First-principles data

monoclinic MgGaAlSiN₄ (space group Pc, #7) by hybrid DFT (HSE06) -> calculated minimum vertical gap between the valence and conduction bands 5.17 eV, calculated E_gap with SO coupling 5.12 eV